{"formula": "the aqueous cleavage of the Si-H bond of SiH(OH)2-H by F⁻", "case": "3 further explicit waters, etchant at 1 mol/L, an alternative to the lowest path found, associative path", "xc": "PBE0-D3(BJ)/SMD//B3LYP-D4", "remark": "this method missed its lab check", "overall free-energy barrier ΔG‡ (25 °C, largest climb from the reactants or any earlier minimum) [kJ mol⁻¹]": 70.4}
{"formula": "Si–N bond-breaking reaction between H₃PO₄ and Si(NH₂)₂(OH)-NHSiH₃ (silicon nitride in the cluster approximation) under aqueous conditions", "case": "2 further explicit waters, etchant at 1 mol/L, an alternative to the lowest path found, associative path", "xc": "PBE0-D3(BJ)/SMD//B3LYP-D4", "remark": "this method missed its lab check; rough, as a constrained structure stands in for a saddle; ωB97M-V's Si-N barriers are far below those from measured etch rates", "overall free-energy barrier ΔG‡ (25 °C, largest climb from the reactants or any earlier minimum) [kJ mol⁻¹]": 47.6}
{"formula": "aqueous Al(OH)F(H₂O)-NHAl(OH)₂(H₂O) + H₃PO₄ reaction (Al–N cleavage, AlN cluster model)", "case": "3 further explicit waters, etchant at 1 mol/L, a path on which the metal first binds the new group", "xc": "PBE0-D3(BJ)/SMD//B3LYP-D4", "remark": "this method missed its lab check; rough, as its top isn't a saddle; the metal has fewer neighbors than in many solids, so may react far more easily than its film; the metal may hold too few waters; ωB97M-V's barriers on metals are below measured ones; forms with a further bridge, which can be much lower, were left out", "overall free-energy barrier ΔG‡ (25 °C, largest climb from the reactants or any earlier minimum) [kJ mol⁻¹]": 61.7, "common logarithm of the transition-state theory (TST) rate per bond per second in 1 molar etchant at 25 °C": 2.0}
{"formula": "the aqueous cleavage of the Si-H bond of Si-H on the dimer of a nine-atom cage cut from Si(100) and capped with H (a cluster model of silicon) by water (helped by NH3)", "case": "3 further explicit waters, etchant at 1 mol/L, an alternative to the lowest path found, associative path", "xc": "PBE0-D3(BJ)/SMD//B3LYP-D4", "remark": "this method missed its lab check", "overall free-energy barrier ΔG‡ (25 °C, largest climb from the reactants or any earlier minimum) [kJ mol⁻¹]": 101.1}
{"formula": "wet-etch step in which aqueous H₃O⁺ cleaves the Si-Si bond of the Si cluster model SiH(SiH₃)F-SiH₃ by acid hydrolysis", "case": "3 further explicit waters, etchant at 1 mol/L, associative path", "xc": "PBE0-D3(BJ)/SMD//B3LYP-D4", "remark": "this method missed its lab check; probably too high, as the hydronium must stay beside the bond", "overall free-energy barrier ΔG‡ (25 °C, largest climb from the reactants or any earlier minimum) [kJ mol⁻¹]": 154.0, "common logarithm of the transition-state theory (TST) rate per bond per second in 1 molar etchant at 25 °C": -14.2}
{"formula": "breaking of the Si-N bond of the SiN_x model cluster Si(NHSiH₃)₂(NH₂)-NHSiH₃ by the H₃PO₄/H₃O⁺ pair in water", "case": "3 further explicit waters, etchant at 1 mol/L, its parts already together, associative path", "xc": "ωB97M-V/C-PCM//B3LYP-D4", "remark": "this method missed its lab check; ωB97M-V's Si-N barriers are far below those from measured etch rates", "overall free-energy barrier ΔG‡ (25 °C, largest climb from the reactants or any earlier minimum) [kJ mol⁻¹]": 57.2, "log10 of the pseudo-first-order Eyring rate constant per bond in s⁻¹ at 25 °C and 1 mol/L preassociated etchant": 2.8}
{"formula": "oxidation of the Si–C bond in Si(OH)F₂-CH₃ (a cluster model of a low-k organosilicate dielectric) by aqueous H₂SO₅", "case": "3 further explicit waters, etchant at 1 mol/L, its parts already together, multistep oxidation", "xc": "ωB97M-V/SMD//B3LYP-D4", "remark": "this method missed its lab check; B3LYP-D4 and ωB97M-V disagree, so the saddle may be misplaced; probably too high, as this functional overestimates saddles with a long O-O bond", "overall free-energy barrier ΔG‡ (25 °C, largest climb from the reactants or any earlier minimum) [kJ mol⁻¹]": 153.9, "log10 of the pseudo-first-order Eyring rate constant per bond in s⁻¹ at 25 °C and 1 mol/L preassociated etchant": -14.2}
{"formula": "cleavage of the Si–Ge bond by aqueous F⁻ in the Si(SiH₃)₂(OH)-GeH₃ cluster model of SiGe", "case": "3 further explicit waters, etchant at 1 mol/L, associative path", "xc": "LC-ωPBE-D3(BJ)/SMD//B3LYP-D4", "remark": "this method missed its lab check; a lower path may exist; ωB97M-V's barriers for Ge and SiGe are far above those from measured etch rates", "overall free-energy barrier ΔG‡ (25 °C, largest climb from the reactants or any earlier minimum) [kJ mol⁻¹]": 65.8, "common logarithm of the transition-state theory (TST) rate per bond per second in 1 molar etchant at 25 °C": 1.3}
{"formula": "breaking of the germanium-germanium bond in Ge(GeH₃)₂F-GeH₃ (a molecular model of germanium) by the OH⁻ ion in water", "case": "3 further explicit waters, etchant at 1 mol/L, associative path", "xc": "ωB97M-V/C-PCM//B3LYP-D4", "remark": "this method missed its lab check; ωB97M-V's barriers for Ge and SiGe are far above those from measured etch rates", "overall free-energy barrier ΔG‡ (25 °C, largest climb from the reactants or any earlier minimum) [kJ mol⁻¹]": 85.9, "common logarithm of the transition-state theory (TST) rate per bond per second in 1 molar etchant at 25 °C": -2.3}
{"formula": "aqueous HF₂⁻ cleavage of the Si-As bond of the SiF₃-AsH₂ cluster, a model of arsenic-doped silicon", "case": "3 further explicit waters, etchant at 1 mol/L, an alternative to the lowest path found, associative path", "xc": "ωB97M-V/C-PCM//B3LYP-D4", "remark": "this method missed its lab check; rough, as a constrained structure stands in for a saddle", "overall free-energy barrier ΔG‡ (25 °C, largest climb from the reactants or any earlier minimum) [kJ mol⁻¹]": 39.8}
{"formula": "the aqueous cleavage of the Si-O bond of Si(C(CH3)3)(OH)2-OSiH3 (a cluster model of a low-k film or a silane's monolayer) by HF", "case": "3 further explicit waters, etchant at 1 mol/L, an alternative to the lowest path found, associative path", "xc": "ωB97M-V/SMD//B3LYP-D4", "remark": "this method missed its lab check", "overall free-energy barrier ΔG‡ (25 °C, largest climb from the reactants or any earlier minimum) [kJ mol⁻¹]": 83.7}
{"formula": "HF₂⁻-induced splitting of GeH₂(SiH₃)-SiH₃ (SiGe model cluster) at its Ge–Si bond under aqueous conditions", "case": "no further explicit waters, etchant at 1 mol/L, direct path with no adduct", "xc": "r2SCAN-D4/SMD//B3LYP-D4", "remark": "this method missed its lab check; with so few waters the barrier may be far off; ωB97M-V's barriers for Ge and SiGe are far above those from measured etch rates", "overall free-energy barrier ΔG‡ (25 °C, largest climb from the reactants or any earlier minimum) [kJ mol⁻¹]": 137.7, "common logarithm of the transition-state theory (TST) rate per bond per second in 1 molar etchant at 25 °C": -11.3}
{"formula": "wet chemical oxidation of the Ge-Sn bond in GeSn (cluster model GeF₃-SnH₃) by HO₂⁻ in water", "case": "3 further explicit waters, etchant at 1 mol/L, multistep oxidation", "xc": "PBE0-D3(BJ)/SMD//B3LYP-D4", "remark": "this method missed its lab check; another path, with a much lower barrier, may be taken instead; a lower path may exist", "ΔG‡(25 °C, largest rise from reactants or any earlier minimum, incl. off-path) [kJ mol⁻¹]": 58.6, "common logarithm of the transition-state theory (TST) rate per bond per second in 1 molar etchant at 25 °C": 2.5}
{"formula": "acid-mediated (H₃O⁺) hydrolytic rupture of the Ge–O bond in the oxidized-SiGe model compound Ge(OH)₃-OSiH₃ in water", "case": "1 further explicit water, etchant at 1 mol/L, associative path", "xc": "r2SCAN-D4/SMD//B3LYP-D4", "remark": "this method missed its lab check; with so few waters the barrier may be far off", "overall free-energy barrier ΔG‡ (25 °C, largest climb from the reactants or any earlier minimum) [kJ mol⁻¹]": 57.6, "common logarithm of the transition-state theory (TST) rate per bond per second in 1 molar etchant at 25 °C": 2.7}
{"formula": "the aqueous cleavage of the Ge-H bond of GeH2(GeH3)-H (a cluster model of germanium) by water (helped by NH3)", "case": "3 further explicit waters, etchant at 1 mol/L, direct path with no adduct", "xc": "PBE0-D3(BJ)/SMD//B3LYP-D4", "remark": "this method missed its lab check; ωB97M-V's barriers for Ge and SiGe are far above those from measured etch rates", "overall free-energy barrier ΔG‡ (25 °C, largest climb from the reactants or any earlier minimum) [kJ mol⁻¹]": 138.4, "common logarithm of the transition-state theory (TST) rate per bond per second in 1 molar etchant at 25 °C": -11.4}
{"formula": "OH⁻-induced splitting of Al(OH)₂(H₂O)-NH₂ (AlN model cluster) at its Al–N bond under aqueous conditions", "case": "3 further explicit waters, etchant at 1 mol/L, hydrolysis", "xc": "r2SCAN-D4/SMD//B3LYP-D4", "remark": "this method missed its lab check; the metal has fewer neighbors than in many solids, so may react far more easily than its film; the metal may hold too few waters; ωB97M-V's barriers on metals are below measured ones", "overall free-energy barrier ΔG‡ (25 °C, largest climb from the reactants or any earlier minimum) [kJ mol⁻¹]": 7.4, "common logarithm of the transition-state theory (TST) rate per bond per second in 1 molar etchant at 25 °C": 11.5}
{"formula": "the aqueous cleavage of the Si-O bond of Si(OSiH3)F2-OSiH3 (a cluster model of SiO2) by F⁻", "case": "no further explicit waters, etchant at 1 mol/L, associative path", "xc": "ωB97M-V/SMD//B3LYP-D4", "remark": "this method missed its lab check; rough, as its top isn't a saddle; with so few waters the barrier may be far off", "overall free-energy barrier ΔG‡ (25 °C, largest climb from the reactants or any earlier minimum) [kJ mol⁻¹]": 121.6, "common logarithm of the transition-state theory (TST) rate per bond per second in 1 molar etchant at 25 °C": -8.5, "log_10 of the per-bond second-order Eyring rate constant (M⁻¹ s⁻¹) at 25 °C in the dilute limit": 7.5}
{"formula": "aqueous Ga(OH)₂(H₂O)-AsH₂ + HF reaction (Ga–As cleavage, GaAs cluster model)", "case": "1 further explicit water, etchant at 1 mol/L, a path on which the metal first binds the new group", "xc": "r2SCAN-D4/SMD//B3LYP-D4", "remark": "this method missed its lab check; the metal has fewer neighbors than in many solids, so may react far more easily than its film; the metal may hold too few waters; ωB97M-V's barriers on metals are below measured ones", "overall free-energy barrier ΔG‡ (25 °C, largest climb from the reactants or any earlier minimum) [kJ mol⁻¹]": 62.9, "common logarithm of the transition-state theory (TST) rate per bond per second in 1 molar etchant at 25 °C": 1.8}
{"formula": "wet chemical oxidation of the Ge-Si bond in SiGe (cluster model Ge(SiH₃)F₂-SiH₃) by HO₂⁻ in water", "case": "3 further explicit waters, etchant at 1 mol/L, a second alternative to the lowest path found, multistep oxidation", "xc": "ωB97M-V/C-PCM//B3LYP-D4", "remark": "this method missed its lab check; rough, as a constrained structure stands in for a saddle; ωB97M-V's barriers for Ge and SiGe are far above those from measured etch rates", "overall free-energy barrier ΔG‡ (25 °C, largest climb from the reactants or any earlier minimum) [kJ mol⁻¹]": 64.3}
{"formula": "the aqueous cleavage of the Si-O bond of Si(C6H5)(OH)2-OSiH3 (a cluster model of a low-k film or a silane's monolayer) by HF2⁻", "case": "3 further explicit waters, etchant at 1 mol/L, associative path", "xc": "ωB97M-V/C-PCM//B3LYP-D4", "remark": "this method missed its lab check", "overall free-energy barrier ΔG‡ (25 °C, largest climb from the reactants or any earlier minimum) [kJ mol⁻¹]": 51.8, "common logarithm of the transition-state theory (TST) rate per bond per second in 1 molar etchant at 25 °C": 3.7}
{"formula": "the aqueous cleavage of the Si-H bond of Si(SiH3)3-H (a cluster model of silicon) by OH⁻", "case": "6 further explicit waters, etchant at 1 mol/L, associative path", "xc": "ωB97M-V/C-PCM//B3LYP-D4", "remark": "this method missed its lab check", "overall free-energy barrier ΔG‡ (25 °C, largest climb from the reactants or any earlier minimum) [kJ mol⁻¹]": 78.2, "common logarithm of the transition-state theory (TST) rate per bond per second in 1 molar etchant at 25 °C": -0.9}
{"formula": "OH⁻-induced splitting of In(OH)₂(H₂O)-NHIn(OH)₂(H₂O) (InN model cluster) at its In–N bond under aqueous conditions", "case": "3 further explicit waters, etchant at 1 mol/L, hydrolysis", "xc": "PBE0-D3(BJ)/SMD//B3LYP-D4", "remark": "this method missed its lab check; the metal has fewer neighbors than in many solids, so may react far more easily than its film; the metal may hold too few waters; ωB97M-V's barriers on metals are below measured ones; forms with a further bridge, which can be much lower, were left out", "overall free-energy barrier ΔG‡ (25 °C, largest climb from the reactants or any earlier minimum) [kJ mol⁻¹]": 62.0, "common logarithm of the transition-state theory (TST) rate per bond per second in 1 molar etchant at 25 °C": 1.9}
{"formula": "wet chemical oxidation of the Ge-Si bond in SiGe (cluster model Ge(SiH₃)₃-SiH₃) by ClO⁻ in water", "case": "3 further explicit waters, etchant at 1 mol/L, multistep oxidation", "xc": "LC-ωPBE-D3(BJ)/SMD//B3LYP-D4", "remark": "this method missed its lab check; only the oxidant's O transfer was searched, and its Cl transfer may be much faster; ωB97M-V's barriers for Ge and SiGe are far above those from measured etch rates", "overall free-energy barrier ΔG‡ (25 °C, largest climb from the reactants or any earlier minimum) [kJ mol⁻¹]": 70.2, "common logarithm of the transition-state theory (TST) rate per bond per second in 1 molar etchant at 25 °C": 0.5}
{"formula": "OH⁻-mediated Si–N bond breaking in the Si(OH)₃-NH₂ cluster model of silicon nitride in water", "case": "2 further explicit waters, etchant at 1 mol/L, associative path", "xc": "LC-ωPBE-D3(BJ)/SMD//B3LYP-D4", "remark": "this method missed its lab check; ωB97M-V's Si-N barriers are far below those from measured etch rates", "overall free-energy barrier ΔG‡ (25 °C, largest climb from the reactants or any earlier minimum) [kJ mol⁻¹]": 45.9, "common logarithm of the transition-state theory (TST) rate per bond per second in 1 molar etchant at 25 °C": 4.8}